Calculated properties

Within binary-encounter-Bethe (BEB) theory on G0W0 levels//ωB97X-D3(BJ), gaseous PMe2(OSiMe3) (name: dimethyl(trimethylsiloxy)phosphine) (remark: not checked against measurements) is found to have an electron-impact ionization rate constant (Maxwellian EEDF, T<sub>e</sub> = 2 eV) of 6.6e-16 m³/s, an electron-impact ionization rate constant (Maxwellian EEDF, T<sub>e</sub> = 3 eV) of 5.1e-15 m³/s, an electron-impact ionization rate constant (Maxwellian EEDF, T<sub>e</sub> = 5 eV) of 3.3e-14 m³/s and an electron-impact ionization rate constant (Maxwellian EEDF, T<sub>e</sub> = 10 eV) of 1.7e-13 m³/s.

Within binary-encounter-Bethe (BEB) theory on G0W0 levels//ωB97X-D3(BJ), gaseous Mo(CO)3(CNMe) (name: tricarbonyl(methyl isocyanide)molybdenum) (remark: not checked against measurements) is found to have an electron-impact ionization rate constant (Maxwellian EEDF, T<sub>e</sub> = 2 eV) of 1.7e-15 m³/s, an electron-impact ionization rate constant (Maxwellian EEDF, T<sub>e</sub> = 3 eV) of 8.8e-15 m³/s, an electron-impact ionization rate constant (Maxwellian EEDF, T<sub>e</sub> = 5 eV) of 4.1e-14 m³/s and an electron-impact ionization rate constant (Maxwellian EEDF, T<sub>e</sub> = 10 eV) of 1.8e-13 m³/s.

Within binary-encounter-Bethe (BEB) theory on G0W0 levels//ωB97X-D3(BJ), gaseous Nb(iPr)F4 (name: tetrafluoro(isopropyl)niobium) (remark: not checked against measurements) is found to have an electron-impact ionization rate constant (Maxwellian EEDF, T<sub>e</sub> = 2 eV) of 1.5e-16 m³/s, an electron-impact ionization rate constant (Maxwellian EEDF, T<sub>e</sub> = 3 eV) of 1.6e-15 m³/s, an electron-impact ionization rate constant (Maxwellian EEDF, T<sub>e</sub> = 5 eV) of 1.4e-14 m³/s and an electron-impact ionization rate constant (Maxwellian EEDF, T<sub>e</sub> = 10 eV) of 9e-14 m³/s.

Within binary-encounter-Bethe (BEB) theory on G0W0 levels//ωB97X-D3(BJ), gaseous RuF3Cl (name: chlorotrifluororuthenium) (remark: not checked against measurements; a ground state's spin is unsure) is found to have an electron-impact ionization rate constant (Maxwellian EEDF, T<sub>e</sub> = 2 eV) of 8e-17 m³/s, an electron-impact ionization rate constant (Maxwellian EEDF, T<sub>e</sub> = 3 eV) of 1e-15 m³/s, an electron-impact ionization rate constant (Maxwellian EEDF, T<sub>e</sub> = 5 eV) of 9e-15 m³/s and an electron-impact ionization rate constant (Maxwellian EEDF, T<sub>e</sub> = 10 eV) of 5.9e-14 m³/s.

Within binary-encounter-Bethe (BEB) theory on Hartree-Fock orbitals with an ωB97M-V threshold, gaseous Te(NEt2)(OH) (name: (diethylamido)(hydroxo)tellurium) (remark: not checked against measurements) is found to have an electron-impact ionization rate constant (Maxwellian EEDF, T<sub>e</sub> = 2 eV) of 8.2e-16 m³/s, an electron-impact ionization rate constant (Maxwellian EEDF, T<sub>e</sub> = 3 eV) of 5.1e-15 m³/s, an electron-impact ionization rate constant (Maxwellian EEDF, T<sub>e</sub> = 5 eV) of 2.8e-14 m³/s and an electron-impact ionization rate constant (Maxwellian EEDF, T<sub>e</sub> = 10 eV) of 1.4e-13 m³/s.

Within binary-encounter-Bethe (BEB) theory on G0W0 levels//ωB97X-D3(BJ), gaseous SiH3(NCO) (name: (isocyanato)silane) (remark: not checked against measurements) is found to have an electron-impact ionization rate constant (Maxwellian EEDF, T<sub>e</sub> = 2 eV) of 1.1e-16 m³/s, an electron-impact ionization rate constant (Maxwellian EEDF, T<sub>e</sub> = 3 eV) of 1.1e-15 m³/s, an electron-impact ionization rate constant (Maxwellian EEDF, T<sub>e</sub> = 5 eV) of 9e-15 m³/s and an electron-impact ionization rate constant (Maxwellian EEDF, T<sub>e</sub> = 10 eV) of 5.3e-14 m³/s.

Within binary-encounter-Bethe (BEB) theory on G0W0 levels//ωB97X-D3(BJ), gaseous TaF5(NH3) (name: amminepentafluorotantalum) (remark: not checked against measurements) is found to have an electron-impact ionization rate constant (Maxwellian EEDF, T<sub>e</sub> = 2 eV) of 3.9e-17 m³/s, an electron-impact ionization rate constant (Maxwellian EEDF, T<sub>e</sub> = 3 eV) of 6.4e-16 m³/s, an electron-impact ionization rate constant (Maxwellian EEDF, T<sub>e</sub> = 5 eV) of 7.2e-15 m³/s and an electron-impact ionization rate constant (Maxwellian EEDF, T<sub>e</sub> = 10 eV) of 5.5e-14 m³/s.

gaseous Pt(OH)(dmap) (name: (1-dimethylamino-2-propoxo)(hydroxo)platinum) was studied in binary-encounter-Bethe (BEB) theory on Hartree-Fock orbitals with an ωB97M-V threshold (remark: not checked against measurements), where its electron-impact ionization rate constant (Maxwellian EEDF, T<sub>e</sub> = 2 eV) equals 6.4e-16 m³/s, its electron-impact ionization rate constant (Maxwellian EEDF, T<sub>e</sub> = 3 eV) equals 4.5e-15 m³/s, its electron-impact ionization rate constant (Maxwellian EEDF, T<sub>e</sub> = 5 eV) equals 2.8e-14 m³/s and its electron-impact ionization rate constant (Maxwellian EEDF, T<sub>e</sub> = 10 eV) equals 1.5e-13 m³/s.

gaseous GeH3(iPr) (name: isopropylgermane) was studied in binary-encounter-Bethe (BEB) theory on G0W0 levels//ωB97X-D3(BJ) (remark: not checked against measurements), where its electron-impact ionization rate constant (Maxwellian EEDF, T<sub>e</sub> = 2 eV) equals 2.7e-16 m³/s, its electron-impact ionization rate constant (Maxwellian EEDF, T<sub>e</sub> = 3 eV) equals 2.5e-15 m³/s, its electron-impact ionization rate constant (Maxwellian EEDF, T<sub>e</sub> = 5 eV) equals 1.8e-14 m³/s and its electron-impact ionization rate constant (Maxwellian EEDF, T<sub>e</sub> = 10 eV) equals 9.7e-14 m³/s.

Within binary-encounter-Bethe (BEB) theory on G0W0 levels//ωB97X-D3(BJ), gaseous Al(O)H (name: hydridooxoaluminium) (remark: not checked against measurements) is found to have an electron-impact ionization rate constant (Maxwellian EEDF, T<sub>e</sub> = 2 eV) of 2.1e-16 m³/s, an electron-impact ionization rate constant (Maxwellian EEDF, T<sub>e</sub> = 3 eV) of 1.6e-15 m³/s, an electron-impact ionization rate constant (Maxwellian EEDF, T<sub>e</sub> = 5 eV) of 9.6e-15 m³/s and an electron-impact ionization rate constant (Maxwellian EEDF, T<sub>e</sub> = 10 eV) of 4.5e-14 m³/s.

gaseous IrH (name: iridium monohydride) was studied in binary-encounter-Bethe (BEB) theory on G0W0 levels//ωB97X-D3(BJ) (remark: not checked against measurements), where its electron-impact ionization rate constant (Maxwellian EEDF, T<sub>e</sub> = 2 eV) equals 7.1e-16 m³/s, its electron-impact ionization rate constant (Maxwellian EEDF, T<sub>e</sub> = 3 eV) equals 4.3e-15 m³/s, its electron-impact ionization rate constant (Maxwellian EEDF, T<sub>e</sub> = 5 eV) equals 2.1e-14 m³/s and its electron-impact ionization rate constant (Maxwellian EEDF, T<sub>e</sub> = 10 eV) equals 8.1e-14 m³/s.

Within binary-encounter-Bethe (BEB) theory on G0W0 levels//ωB97X-D3(BJ), gaseous ScCl3(AsH3) (name: (arsine)trichloroscandium) (remark: not checked against measurements) is found to have an electron-impact ionization rate constant (Maxwellian EEDF, T<sub>e</sub> = 2 eV) of 4e-16 m³/s, an electron-impact ionization rate constant (Maxwellian EEDF, T<sub>e</sub> = 3 eV) of 3.9e-15 m³/s, an electron-impact ionization rate constant (Maxwellian EEDF, T<sub>e</sub> = 5 eV) of 2.7e-14 m³/s and an electron-impact ionization rate constant (Maxwellian EEDF, T<sub>e</sub> = 10 eV) of 1.4e-13 m³/s.

Within binary-encounter-Bethe (BEB) theory on G0W0 levels//ωB97X-D3(BJ), gaseous SiH2(NSi2H6) (name: (disilylamido)dihydridosilicon) (remark: not checked against measurements) is found to have an electron-impact ionization rate constant (Maxwellian EEDF, T<sub>e</sub> = 2 eV) of 5e-16 m³/s, an electron-impact ionization rate constant (Maxwellian EEDF, T<sub>e</sub> = 3 eV) of 3.7e-15 m³/s, an electron-impact ionization rate constant (Maxwellian EEDF, T<sub>e</sub> = 5 eV) of 2.3e-14 m³/s and an electron-impact ionization rate constant (Maxwellian EEDF, T<sub>e</sub> = 10 eV) of 1.2e-13 m³/s.

gaseous SeH(SiH3) (name: hydrido(silyl)selenium) was studied in binary-encounter-Bethe (BEB) theory on G0W0 levels//ωB97X-D3(BJ) (remark: not checked against measurements), where its electron-impact ionization rate constant (Maxwellian EEDF, T<sub>e</sub> = 2 eV) equals 3.6e-16 m³/s, its electron-impact ionization rate constant (Maxwellian EEDF, T<sub>e</sub> = 3 eV) equals 2.8e-15 m³/s, its electron-impact ionization rate constant (Maxwellian EEDF, T<sub>e</sub> = 5 eV) equals 1.7e-14 m³/s and its electron-impact ionization rate constant (Maxwellian EEDF, T<sub>e</sub> = 10 eV) equals 7.9e-14 m³/s.

gaseous TaO2H (name: hydridodioxotantalum) was studied in binary-encounter-Bethe (BEB) theory on G0W0 levels//ωB97X-D3(BJ) (remark: not checked against measurements), where its electron-impact ionization rate constant (Maxwellian EEDF, T<sub>e</sub> = 2 eV) equals 1.7e-16 m³/s, its electron-impact ionization rate constant (Maxwellian EEDF, T<sub>e</sub> = 3 eV) equals 1.6e-15 m³/s, its electron-impact ionization rate constant (Maxwellian EEDF, T<sub>e</sub> = 5 eV) equals 1.1e-14 m³/s and its electron-impact ionization rate constant (Maxwellian EEDF, T<sub>e</sub> = 10 eV) equals 5.9e-14 m³/s.

gaseous Ru(CO)(PMe3) (name: carbonyl(trimethylphosphine)ruthenium) was studied in binary-encounter-Bethe (BEB) theory on G0W0 levels//ωB97X-D3(BJ) (remark: not checked against measurements; a ground state's spin is unsure), where its electron-impact ionization rate constant (Maxwellian EEDF, T<sub>e</sub> = 2 eV) equals 3.2e-15 m³/s, its electron-impact ionization rate constant (Maxwellian EEDF, T<sub>e</sub> = 3 eV) equals 1.4e-14 m³/s, its electron-impact ionization rate constant (Maxwellian EEDF, T<sub>e</sub> = 5 eV) equals 5.8e-14 m³/s and its electron-impact ionization rate constant (Maxwellian EEDF, T<sub>e</sub> = 10 eV) equals 2.3e-13 m³/s.